Within LDA on r²SCAN+rVV10 geometries, an MFM capacitor of tetragonal (P4mm) PbTiO3 (001) with its Ru-terminated RuAl(001) top and bottom electrodes shorted (TiO2-terminated bottom, PbO-terminated top, 16 cation monolayers, CsCl-prototype RuAl electrodes strained to match the film, abrupt single-domain supercell) (remark: not checked against measurements; the electrode is strained by up to 8.0%; an energy is sensitive to spin) is found to have an energy of the up-polarized state relative to the down-polarized state of 0.85 J m⁻². an MFM capacitor of tetragonal (P4mm) PbZr0.5Ti0.5O3 (001) with its Ni-terminated NiAl(001) top and bottom electrodes shorted (16 cation planes thick, ending in (Zr,Ti)O2 below and PbO above, ordered alloy, CsCl-type NiAl strained to fit the film, abrupt single-domain model) was studied in LDA on r²SCAN+rVV10 geometries (remark: not checked against measurements), where its energy of the up-polarized state relative to the down-polarized state equals -0.35 J m⁻².